DFT results

compound  space group  system  method  remark  E_vac − E_CBM [eV]
AlGa2As3 (10-10) surface  P31m, no. 157  film 6.0 angstroms in thickness  r²SCAN  -  4.4
LuNaSe2 (11-20) surface  R-3m, no. 166  film 10.0 angstroms in thickness  r²SCAN  -  2.9
SnTaNbO6  Cm  (010) surface, 3.8 Å film  HSEsol  -  3.0
BiLuO2 (11-20) surface  R-3m, no. 166  film 6.8 angstroms in thickness  HSE06  doubtful  2.5
CdZnS2  Pmc21  (110) surface, 3.4 Å film  N12  -  3.2
SrO2 (100) surface  Cmcm, no. 63  film 7.7 angstroms in thickness  r2SCAN+D3(BJ)  -  1.3
Al2In2BAs5 (11-20) surface  R3m, no. 160  film 6.0 angstroms in thickness  r2SCAN+D3(BJ)-ATM  -  4.5
VCsO3 (010) surface  Pbcm, no. 57  film 18.2 angstroms in thickness  HSEsol  -  2.6
SnPo (110) surface  F-43m, no. 216  film 7.6 angstroms in thickness  mTASK  -  3.4
CsBF4  Pnma  (001) surface, 11.5 Å film  vdW-DF3-opt1  -  1.3
Hf2ZrS3Se3  P31m  sheet, 3 layers  r²SCAN  doubtful  5.2
ordered InP0.2As0.8 (100) surface  Imm2, no. 44  film 8.5 angstroms in thickness  LDA  -  4.3
Cd5S3Te2  Imm2  (100) surface, 8.6 Å film  LDA  -  4.3
Ba2SrS3  P-3m1  (10-10) surface, 3.8 Å film  LDA  -  2.4
AlBNP (11-20) surface  P3m1, no. 156  film 4.7 angstroms in thickness  BEEF-vdW  -  4.1
Cd3HgS2Se2  R3m  (11-20) surface, 6.3 Å film  PBEsol  -  4.3